Simulation summary

According to transition-state theory on rev-vdW-DF2//r²SCAN+rVV10, the reaction [C2H2N3]* + HfCl4 → Cl* + [C2H2N3]HfCl3 at a full inhibitor layer of 1,2,4-triazole (bound by triazole + NH2* → C2H2N3* + NH3; 3.4 per nm²), less one molecule per cell, on amorphous Si3N4 with 4.3 NH2 and 4.3 NH per nm² (1.16 nm² cell, gas at 10 Pa) (remark: not checked against measurements; its edge-sharing tetrahedra may be unusually reactive; one patch of a glass that a learned potential made; the slab has a lower form; with estimated vibrations) has an Arrhenius activation energy for product desorption into the gas phase at 250 °C of 0.68 eV and a log10 of the desorption rate constant of the gaseous product in s⁻¹ at 250 °C of 11.5.
At the transition-state theory on HSE06-D3(BJ)//r²SCAN+rVV10 level, the reaction [C4H9O3P]H* + Mo(NtBu)2(NMe2)2 → [C4H9O3P]Mo(NtBu)2(NMe2)* + HNMe2 (Mo(NtBu)2(NMe2)2 = bis(tert-butylimido)bis(dimethylamido)molybdenum) at a full inhibitor layer of butylphosphonic acid (bound by BuPO3H2 + OH* → PC4H10O3* + H2O; 3.4 per nm²), less one molecule per cell, on OH-terminated amorphous SiO2 (4.1 OH nm⁻²) (cell footprint 1.45 nm², gas pressure set to 10 Pa) (remark: not checked against measurements; a chelated product may be lower; one patch of a glass that a learned potential made; the slab has a lower form; with estimated vibrations) shows an Arrhenius activation energy for product desorption into the gas phase at 250 °C of 1.09 eV and a log10 of the desorption rate constant of the gaseous product in s⁻¹ at 250 °C of 9.0.
At the transition-state theory on ωB97M-V//r²SCAN+rVV10 level, the reaction O-H* + Hf(NO3)4 → O-Hf(NO3)3* + HNO3 on OH-terminated amorphous Al2O3 (7.2 OH nm⁻²) (cell footprint 1.11 nm², gas pressure set to 10 Pa) (remark: not checked against measurements; one patch of a glass that a learned potential made; other bonds change too; the slab has a lower form) shows an Arrhenius activation energy for product desorption into the gas phase at 250 °C of 0.57 eV and a log10 of the desorption rate constant of the gaseous product in s⁻¹ at 250 °C of 11.0.
At the transition-state theory on r²SCAN+rVV10 level, the reaction OH* + BuPO3H2 → O2P(OH)Bu* + H2O (BuPO3H2 = butylphosphonic acid) on amorphous HfO2 with 6.7 OH per nm² (1.19 nm² cell, gas at 10 Pa) (remark: not checked against measurements; one patch of a glass that a learned potential made; with estimated vibrations) shows an Arrhenius activation energy for product desorption into the gas phase at 250 °C of 0.55 eV, a log10 of the attempt frequency for desorption of the volatile product in s⁻¹ at 250 °C of 17.0 and a log10 of the desorption rate constant of the gaseous product in s⁻¹ at 250 °C of 11.7.
At the transition-state theory on r²SCAN+rVV10 level, the reaction O-H* + Ru(EtCp)2 → O-Ru(EtCp)* + EtCpH (Ru(EtCp)2 = bis(ethylcyclopentadienyl)ruthenium) at a full inhibitor layer of ethanol (bound by EtOH + OH* → C2H5O* + H2O; 4.1 per nm²), less one molecule per cell, on OH-terminated amorphous TiO2 (4.1 OH nm⁻²) (cell footprint 1.46 nm², gas pressure set to 10 Pa) (remark: not checked against measurements; one patch of a glass that a learned potential made; the separated products may be too high; with estimated vibrations) shows an Arrhenius activation energy for product desorption into the gas phase at 250 °C of 1.38 eV, a log10 of the attempt frequency for desorption of the volatile product in s⁻¹ at 250 °C of 18.3 and a log10 of the desorption rate constant of the gaseous product in s⁻¹ at 250 °C of 5.0.
At the transition-state theory on HSE06-D3(BJ)//r²SCAN+rVV10 level, the reaction O-H* + RuCpEt(CO)2 → O-Ru(C5H5)(CO)2* + C2H6 (RuCpEt(CO)2 = dicarbonyl(cyclopentadienyl)(ethyl)ruthenium) on amorphous WO3 with 4.1 OH per nm² (a model of tungsten's native oxide) (1.46 nm² cell, gas at 10 Pa) (remark: not checked against measurements; one patch of a glass that a learned potential made) shows an Arrhenius activation energy for product desorption into the gas phase at 250 °C of 0.24 eV and a log10 of the desorption rate constant of the gaseous product in s⁻¹ at 250 °C of 11.5.
According to transition-state theory on r²SCAN+rVV10, the reaction C6H6N* + H2 → aniline + H* at a full inhibitor layer of aniline (bound by aniline → C6H6N* + ½ H2; 2.0 per nm²) on bare W(110) (1.48 nm² cell, gas at 10 Pa) (remark: this method missed its lab check on layers' densities and losses) has an Arrhenius activation energy for product desorption into the gas phase at 250 °C of 3.23 eV, a log10 of the attempt frequency for desorption of the volatile product in s⁻¹ at 250 °C of 20.3 and a log10 of the desorption rate constant of the gaseous product in s⁻¹ at 250 °C of -10.8.
According to transition-state theory on r²SCAN+rVV10, the reaction O-H* + MoCl5 → O-MoCl4* + HCl on hydroxylated (-111) surface of monoclinic ZrO2, with 4.5 bridging OH groups per nm² (cell footprint 1.33 nm², gas pressure set to 10 Pa) (remark: not checked against measurements; with estimated vibrations) has an Arrhenius activation energy for product desorption into the gas phase at 250 °C of 0.51 eV, a log10 of the attempt frequency for desorption of the volatile product in s⁻¹ at 250 °C of 15.7 and a log10 of the desorption rate constant of the gaseous product in s⁻¹ at 250 °C of 10.8.